DFT results

SbAs3 (Pmmn) was studied in r2SCAN, where its states at the Fermi level per eV per atom of its element (Sb 5s) equals 0.011, its states at the Fermi level per eV per atom of its element (Sb 5p) equals 0.059, its states at the Fermi level per eV per atom of its element (As 4s) equals 0.013 and its states at the Fermi level per eV per atom of its element (As 4p) equals 0.053.

Na₅GaGe₂ (P2₁/m) was studied in r2SCAN shifted to the HSE06 gap, where its calculated onset above band gap equals 0.63 eV, its onset of direct absorption at 10 per μm equals 1.30 eV, its direct absorption at 589 nm equals 57 per μm and its efficiency of an ideal solar cell 0.5 μm thick by direct absorption equals 6.2 %.